{"compound": "BI3(ads) on clean Cu(111)", "system": "coverage 1.14 per nm², reacted: split into BI (on Cu) and 2 × I (on Cu), 2 B-I bonds opened", "method": "rev-vdW-DF2", "remark": "the same calculation in r2SCAN+rVV10 missed its lab check; other products may be lower", "reactive adsorption energy from the gas (negative if exothermic) [eV]": -2.99}